formula  case  theory  remark  soft-mode frequency (E ∥ a) [cm-1]  soft-mode frequency along the b axis [cm-1]  c-axis soft-mode frequency [cm-1]  a-axis soft-mode contribution normalized to the a-axis ionic dielectric constant  b-axis soft-mode contribution normalized to the b-axis ionic dielectric constant  fractional soft-mode contribution to ε_ion along c
rutile TiO2 with 1 Ti replaced by Y and 1 by Ta in a supercell of 8 formula units  energetically most favorable arrangement found, stress-free monoclinic cell (Cm), referred to ideal rutile axes with a ≤ b  LDA  the same calculation in r2SCAN+rVV10 missed its lab check; the cell is polar, so this may be a frozen ferroelectric's response; undoped rutile TiO2 comes out much too soft  48  48  95  0.18  0.18  0.43
anatase TiO2 with 3 Te for Ti in 8 formula units  one quasi-random cell, stress-free, space group P1, the ideal anatase cell's axes a ≤ b  LDA  the same calculation in r2SCAN+rVV10 missed its lab check; the anatase cell is partly reconstructed; the cell is polar, so this may be a frozen ferroelectric's response  74  199  74  0.07  0.09  0.15
rutile TiO2 with 2 Ti replaced by Y and 1 by Mo in a supercell of 8 formula units  most stable arrangement identified, unstressed, Imm2 (No. 44), ideal rutile frame with a ≤ b  r2SCAN+rVV10  this method missed its lab check; the cell is polar, so this may be a frozen ferroelectric's response; undoped rutile TiO2 comes out much too soft  163  163  73  0.42  0.42  0.21
KNbO3 (perovskite)  epitaxial (001) film, -3% in-plane biaxial strain, P4mm symmetry, axes a_pc ≤ b_pc  r2SCAN+rVV10  this method missed its lab check; the cell is polar, so this may be a frozen ferroelectric's response; r2SCAN+rVV10 missed a lab check of how strain shifts anatase's soft mode  136  136  193  0.89  0.89  0.18
rutile TiO2 with 2 Ti replaced by P and 2 O by N in a supercell of 8 formula units  lowest-energy configuration in the search, zero-stress geometry, symmetry C2, a ≤ b along the parent rutile axes  r2SCAN+rVV10  this method missed its lab check; the rutile cell is partly reconstructed; the cell is polar, so this may be a frozen ferroelectric's response; undoped rutile TiO2 comes out much too soft  330  330  137  0.16  0.16  0.31
Al-substituted rutile TiO2 (8-f.u. supercell, 2 Al_Ti, 1 oxygen vacancy)  (110) epilayer, -1% biaxial strain, most stable atomic arrangement identified, sp. gr. Cm, ideal rutile crystal axes chosen so that a ≤ b  GGA-PBEsol  the same calculation in r2SCAN+rVV10 missed its lab check; the cell is polar, so this may be a frozen ferroelectric's response; r2SCAN+rVV10 missed a lab check of how strain shifts anatase's soft mode; undoped rutile TiO2 comes out much too soft  265  265  135  0.16  0.16  0.11
RP-structured Sr2HfO4  (001) film under -2% biaxial strain, Pbca, axes of the ideal Ruddlesden-Popper cell with a ≤ b  r2SCAN+rVV10  this method missed its lab check; r2SCAN+rVV10 missed a lab check of how strain shifts anatase's soft mode  81  81  177  0.19  0.19  0.11
rutile TiO2 with 2 Al for Ti and 1 O vacancy in 16 formula units  lowest arrangement found, (100) film at -1% biaxial strain, space group Cm, the ideal rutile cell's axes  GGA-PBEsol  the same calculation in r2SCAN+rVV10 missed its lab check; the rutile cell can't hold a distortion that may lower it; the cell is polar, so this may be a frozen ferroelectric's response; r2SCAN+rVV10 missed a lab check of how strain shifts anatase's soft mode; undoped rutile TiO2 comes out much too soft  66  66  28  0.61  0.56  0.93